First-principles data

NbGaCs₄Br₁₂ (space group R-3m), uniaxially strained by +1% along [1-100] / DFT-PBE / a 7.978 Å / crystallographic density Dx 3.863 g cm⁻³ / mean NN distance 2.808 Å / min. Ga–1NN distance 2.596 Å / longest Ga–neighbour distance in the first coordination sphere 2.604 Å / mean ε_trans -0.280 %
HgCd₅Se₆ (space group P-3m1), at a pressure of 0.5 GPa / DFT-PBEsol / a 3.965 Å / c lattice constant 19.57 Å / crystallographic density Dx 7.705 g cm⁻³ / mean NN distance 2.807 Å / min. Se–1NN distance 2.801 Å / longest Se–neighbour distance in the first coordination sphere 2.841 Å
W₆C₅ (space group C2/m), uniaxially strained by +1% along [100] / DFT (LDA) / a 5.300 Å / b lattice parameter 9.066 Å / c lattice constant 5.215 Å / crystallographic density Dx 16.35 g cm⁻³ / mean NN distance 2.135 Å / min. W–1NN distance 2.113 Å
GeSiN2O (space group Cm), -2.4% biaxial strain in the (001) plane / DFT-PBEsol / a 9.949 Å / b lattice parameter 2.913 Å / c lattice constant 4.816 Å / crystallographic density Dx 3.860 g cm⁻³ / mean NN distance 1.698 Å / longest Ge–neighbour distance in the first coordination sphere 1.836 Å